Calculated properties

formula  space group  case  functional  remark  result
addition reaction VOCl3 + HCl → V(OH)Cl4 in the gas phase  -  -  ωB97M-V//ωB97X-D3(BJ)  -  Eckart transmission coefficient for the highest-energy transition state at 100 °C 1.4; Eckart transmission coefficient for the highest-energy transition state at 200 °C 1.3; Eckart transmission coefficient for the highest-energy transition state at 300 °C 1.2; Eckart transmission coefficient for the highest-energy transition state at 400 °C 1.1
clean Al(111) surface after uptake of 29.0 H atoms/nm²  -  reaction 1/2 H2(g) → H(surface), lateral cell area of 0.83 nm²  rev-vdW-DF2//r2SCAN+rVV10  r2SCAN+rVV10 missed its lab check; a rebuilt layer, which a real surface needn't reach  ΔE_r averaged over coverage from 0 to this value 0.05 eV; interval-averaged reaction energy (coverage from 21.8/nm² to the current coverage) 0.03 eV
ordered Ga0.125Al0.875N  Cm  substitutional bismuth on the gallium site, ordered alloy  HSE  -  q_max (stable charge states) 2 e
Ce-doped monoclinic HfO2 (P21/c) with 6.25% of cation sites substituted  -  in-plane lattice fixed to the polar phase's (001) plane at +1% biaxial strain, most stable orientation of this phase, one Hf30Ce2O64 special quasirandom structure  r2SCAN+rVV10  -  monoclinic cell angle 98.9 deg; cell volume normalised by the number of cation sites 34.90 Å³; mean in-plane stress (tensile positive) 3.4 GPa